Q: What does r2SCAN give for Bi$_2$Si$_2$O$_7$ (P2$_1$/c, #14)?
A: The cell volume per atom is 13.9 Å³ per atom.

Task: estimate the PBE result for lanthanum titanium tantalum oxide (LaTiTaO$_6$) (P312, #149).
Answer: cell volume per atom 13.8 Å³ per atom

Q: What does r2SCAN give for AgInSn2S6 (C2/m)?
A: The optical permittivity ε$_{opt}$ is 7.26, the lowest zone-center optical phonon frequency is 45 cm-1 and the highest zone-centre vibrational frequency including the LO shift is 332 cm-1.

Task: estimate the HSE06 result for yttrium copper selenide (YCuSe$_2$) (P2$_1$/c, #14).
Answer: theoretical direct band gap 1.79 eV

Q: What does r²SCAN+U give for FeSb2O6 (P-31m)?
A: The magnetic moment per atom is 0.00 Bohr magnetons per atom.

Q: What does PBE give for zirconium cobalt hydride (ZrCoH$_3$) (Cmcm, #63)?
A: The enthalpy of formation is -0.41 eV per atom.

Q: What does HSE06 give for rubidium bismuth oxide (RbBiO$_2$) (C2/c, #15)?
A: The theoretical band gap is 3.18 eV.

Q: What does r2SCAN give for erbium aluminum silicide (Er$_2$Al$_3$Si$_2$) (C2/m, #12)?
A: The density ρ is 6.05 g cm⁻³, the decomposition energy ΔE$_d$ (compound minus competing phases) is -5 meV/atom and the total density of states (TDOS) at E$_F$ is 0.27 per eV per atom.

Q: What does PBE give for calcium chromium nitride (Ca$_3$CrN$_4$) (Pmn2$_1$, #31)?
A: The density ρ is 3.01 g cm⁻³, the decomposition energy ΔE$_d$ (compound minus competing phases) is 3 meV/atom and the cohesive energy is 4.79 eV per atom.

Q: What does r2SCAN give for Sr3Co2N4 (I4/mmm)?
A: The theoretical band gap is 0.42 eV.

Task: estimate the r²SCAN+rVV10 result for PaOF3 (P3).
Answer: theoretical band gap 3.55 eV

Q: What does HSEsol give for Li$_3$NbSeS$_3$ (I$\bar{4}$3m, #217)?
A: The theoretical band gap is 1.88 eV.